Computed values

Within r²SCAN, Fe_{i} in AlSb (charge +1, 3 unpaired electrons) is found to have a Fe–Sb distance (4th to 6th nearest Sb atoms) of 3.15 Å and a bond-stretching force constant k between Fe and its 4th through 6th closest Sb atoms of 0.4 eV/Å².